SG4 gives a RuB(10-10) slab (P6_3/mmc, No. 194) (4.9 Å thick film) (remark: doubtful: it includes the strain energy of another functional's geometry) a surface energy per unit area of 2.64 J m-2.

DFT (r2SCAN) predicts that a TiV5Mn4(110) slab (P4/mmm, No. 123) (8.1 Å thick film) has a surface energy per unit area of 3.07 J m-2.

DFT (r2SCAN) predicts that a substitutional Ag impurity at the Rh site (Ag_Rh) in Ca2Rh3Pt (R-3m, No. 166) (1 of 12 replaced) has a DOS within ~0.4 eV of E_F of 0.635 states/eV per atom.

DFT (r2SCAN) gives Zr3Co2PtAl3 (P-62m, No. 189) a DOS within ~0.4 eV of E_F of 0.551 states/eV per atom.